When unstrained Bi2Se3 (R-3m) is measured, the electron mass is 0.16 m_e (density-of-states, from transport, extrapolated to band edge). According to DFT-PBEsol, trigonal bismuth selenide [P31c, #159] (+2% biaxial strain in the (10-10) plane) has an electron effective mass of 0.25 m0.

According to rev-vdW-DF2, beta-lead(II) oxide [Pbcm, #57] has an electron effective mass of 0.33 m0.

At the DFT (r2SCAN) level, Sr2Nb2O7 [Cmc21] (-3% uniaxial strain along [100]) shows an electron effective mass of 1.34 m0.

According to DFT-PBEsol, cubic HfSi5N8 [F-43m, #216] has an electron effective mass of 0.49 m0.

At the DFT (r2SCAN) level, Ba2LaNbO6 [C2/m] shows an electron effective mass of 0.81 m0.

According to r2SCAN+D3(BJ), C8H6Te2 [P21/c] (at 0.5 GPa) (remark: doubtful) has an electron effective mass of 1.79 m0.

At the vdW-DF3-opt2 level, monoclinic antimony pentachloride [P2_1/c, #14] (at 4 GPa) shows an electron effective mass of 2.02 m0.

According to GLLB-SC, monoclinic GeSi3O8 [P2/m, #10] has an electron effective mass of 0.52 m0.

At the DFT-PBEsol level, trigonal Li2CdSTe [P3m1, #156] (+1.5% biaxial strain in the (0001) plane) shows an electron effective mass of 0.16 m0.

At the revTPSS level, monoclinic MgHg2Se3 [Cc, #9] shows an electron effective mass of 0.05 m0.

At the rSCAN level, tetragonal Tl2MnF4 [I4/mmm, #139] shows an electron effective mass of 0.46 m0.

At the DFT (r2SCAN) level, CSe2 [P42/mnm] (at 2 GPa) (remark: doubtful) shows an electron effective mass of 0.78 m0.

At the r2SCAN+D3(BJ) level, triclinic IAtCl2 [P-1, #2] shows an electron effective mass of 0.85 m0.

At the vdW-DF-C09 level, tetragonal SiH8 [I-4m2, #119] (at 0.5 GPa) (remark: doubtful) shows an electron effective mass of 0.87 m0.

According to r2SCAN+D3(BJ)-ATM, monoclinic C6H3F3 [C2/c, #15] has an electron effective mass of 3.05 m0.

According to MS1, orthorhombic Sn2GeSi5 [Ima2, #46] has an electron effective mass of 0.19 m0.